Computed values

low-density amorphous InGaZnO₄ (5.53 g/cm³), Zn atom (bonded to 5 O; to 4 O without the defect; 3.23 Å from the defect) at an O vacancy (charge 0; the missing O was bonded to 1 In, 1 Ga and 1 Zn; nearest metals Zn at 2.2 Å, In at 2.2 Å, Ga at 2.6 Å, Zn at 3.2 Å and Zn at 3.3 Å) | DFT (r2SCAN) (remark: such values missed their lab check; a learned potential made the glass; it may ionize in a larger cell; the sign means little, as η is near 1) | quadrupole coupling C_Q of ⁶⁷Zn 21.8 MHz | field-gradient asymmetry η 0.93